First-principles data

Task: estimate the HSE06 result for the (11-20) surface of Hf2S (P63/mmc) (6.7 Å film).
Answer: electronic DOS in a window of about ±0.2 eV centered on the Fermi energy 0.494 states/eV per atom

Task: estimate the r2SCAN result for a (110)-oriented surface of MgLaYAl (F-43m) (10.6-Å-thick slab).
Answer: electronic DOS in a window of about ±0.2 eV centered on the Fermi energy 0.771 states/eV per atom

Task: estimate the PBEsol result for the (110) surface of YAgCuIn (F-43m) (4.8 Å film).
Answer: electronic DOS in a window of about ±0.2 eV centered on the Fermi energy 0.563 states/eV per atom

Q: What does HSE06 give for Ca2Ir2Ni (Immm)?
A: The electronic DOS in a window of about ±0.2 eV centered on the Fermi energy is 0.295 states/eV per atom.

Task: estimate the HSE06 result for a (100)-oriented surface of ordered Mn2Ga0.5Al2.5 (C2/m) (11.8-Å-thick slab).
Answer: electronic DOS in a window of about ±0.2 eV centered on the Fermi energy 0.381 states/eV per atom, spin polarisation in the vicinity of the Fermi level -34.74 % and largest atomic spin magnetic moment 4.300 μ_B

Task: estimate the HSE06 result for a film with its surfaces parallel to the (10-11) planes of Co5Te6 (slab thickness of about 11 Å).
Answer: electronic DOS in a window of about ±0.2 eV centered on the Fermi energy 0.377 states/eV per atom

Q: What does PBEsol give for a (0001)-oriented surface of TiIr3 (P63/mmc) (8.8-Å-thick slab)?
A: The electronic DOS in a window of about ±0.2 eV centered on the Fermi energy is 1.254 states/eV per atom.

Q: What does PBEsol+SOC give for a (110)-oriented surface of TiMnRh2 (P4/mmm) (6.5-Å-thick slab)?
A: The electronic DOS in a window of about ±0.2 eV centered on the Fermi energy is 0.777 states/eV per atom, the largest atomic spin magnetic moment is 3.820 μ_B and the magnitude of the largest atomic orbital magnetic moment is 0.032 μ_B.

Task: estimate the PBEsol result for a (110)-oriented surface of InNiSb (F-43m) (4.4-Å-thick slab).
Answer: electronic DOS in a window of about ±0.2 eV centered on the Fermi energy 0.600 states/eV per atom

Task: estimate the BEEF-vdW result for TaRuRhGe (I-4m2).
Answer: electronic DOS in a window of about ±0.2 eV centered on the Fermi energy 0.354 states/eV per atom and average v_F 3.198 10⁵ m/s

Task: estimate the PBEsol+SOC result for a (001) film of DyTiGe (about 8 Å thick).
Answer: electronic DOS in a window of about ±0.2 eV centered on the Fermi energy 2.454 states/eV per atom, largest atomic spin magnetic moment 4.505 μ_B and magnitude of the largest atomic orbital magnetic moment 2.951 μ_B

Q: What does r2SCAN+SOC give for a (100)-oriented surface of PdCu5 (Cmmm) (5.5-Å-thick slab)?
A: The electronic DOS in a window of about ±0.2 eV centered on the Fermi energy is 0.298 states/eV per atom.

Q: What does r2SCAN give for TiGe2 (P6222)?
A: The electronic DOS in a window of about ±0.2 eV centered on the Fermi energy is 0.431 states/eV per atom.

Task: estimate the BEEF-vdW result for Mg3TiRh4 (R-3m).
Answer: electronic DOS in a window of about ±0.2 eV centered on the Fermi energy 0.419 states/eV per atom

Task: estimate the r2SCAN result for Zr6CN2 (P-31m).
Answer: electronic DOS in a window of about ±0.2 eV centered on the Fermi energy 0.925 states/eV per atom

Q: What does vdW-DF-cx give for a (010)-oriented surface of TaNb2W2Si10 (Fmmm) (8.0-Å-thick slab)?
A: The electronic DOS in a window of about ±0.2 eV centered on the Fermi energy is 0.547 states/eV per atom.

Task: estimate the vdW-DF3-opt1 result for Ti3V2N4 (C2/m).
Answer: electronic DOS in a window of about ±0.2 eV centered on the Fermi energy 0.300 states/eV per atom

Q: What does HSE06 give for a (001)-oriented surface of ordered Zr0.6Ti0.4N (I4/mmm) (11.1-Å-thick slab) (remark: doubtful)?
A: The electronic DOS in a window of about ±0.2 eV centered on the Fermi energy is 0.360 states/eV per atom.

Q: What does BEEF-vdW give for a (110)-oriented surface of Ti2RuAu (P4/mmm) (10.7-Å-thick slab) (remark: doubtful)?
A: The electronic DOS in a window of about ±0.2 eV centered on the Fermi energy is 1.066 states/eV per atom.

Q: What does LDA give for a (110)-oriented surface of Mn2FeSn (F-43m) (8.4-Å-thick slab)?
A: The electronic DOS in a window of about ±0.2 eV centered on the Fermi energy is 0.835 states/eV per atom, the spin polarisation in the vicinity of the Fermi level is -33.86 % and the largest atomic spin magnetic moment is 4.147 μ_B.

Task: estimate the vdW-DF-C09 result for a (110)-oriented surface of Sc5RuPd4 (P4/mmm) (6.9-Å-thick slab) (remark: doubtful).
Answer: electronic DOS in a window of about ±0.2 eV centered on the Fermi energy 0.749 states/eV per atom

Task: estimate the PBEsol result for a film with its surfaces parallel to the (110) planes of TiTa2Ru4Al (~9 Å thick, outermost Al replaced by Ga).
Answer: electronic DOS in a window of about ±0.2 eV centered on the Fermi energy 0.553 states/eV per atom

Task: estimate the BEEF-vdW result for a (100)-oriented surface of NbNi4 (Imma) (7.6-Å-thick slab).
Answer: electronic DOS in a window of about ±0.2 eV centered on the Fermi energy 0.993 states/eV per atom

Task: estimate the PBEsol result for a (11-20)-oriented surface of RuIrNi2Al4 (R-3m) (4.1-Å-thick slab).
Answer: electronic DOS in a window of about ±0.2 eV centered on the Fermi energy 0.591 states/eV per atom